* atomic Cl adsorbed on fluorinated monoclinic ZrO2(001), with 7.5 bridging F per nm², surface concentration 0.93E14 cm-2: ωB97M-V//r2SCAN+rVV10 (remark: not checked against measurements) adsorption energy (negative if bound) -0.75 eV, ΔE_ads relative to ½ Cl₂(g) 0.51 eV
* C2H2 adsorbed on bare Ru(0001), coverage 0.99 per nm², intact: r2SCAN+rVV10 (remark: this method missed its lab check) adsorption energy (negative if bound) -3.46 eV
* Hf(OMe)4 adsorbed on dried amorphous SiO2, with strained, exposed Si and 1.4 free OH per nm², associative (non-dissociative) adsorption at 0.69 nm⁻²: ωB97M-V//r2SCAN+rVV10 (remark: the same calculation in r2SCAN+rVV10 missed its lab check; one small patch, and a learned potential made the glass; counts from the monomer, though the vapour can be largely dimers; the surface is metastable, as it has a lower form; at best metastable, as a reacted form is lower in r2SCAN+rVV10) adsorption energy (negative if bound) -3.04 eV
* adsorbed SiCl₃ on hydroxylated alpha-Al₂O₃(0001), 15.3 bridging OH/nm², associative (non-dissociative) adsorption at 0.73 nm⁻²: HSE06-D3//r2SCAN+rVV10 (remark: not checked against measurements; a bond of the surface opens) adsorption energy (negative if bound) -1.16 eV